Compound, Symmetry, System, Theory, Result
rutile MgF2, P42/mnm, "neutral F interstitial, under -2.4% of biaxial strain in the (001) plane, 24-atom cell, Mg-rich", DFT (PBEsol), energy of formation 6.85 eV
KCaCO3F, P-6m2, "(11-20) surface, 7.6 Å film", DFT (PBEsol), calculated E_gap 3.98 eV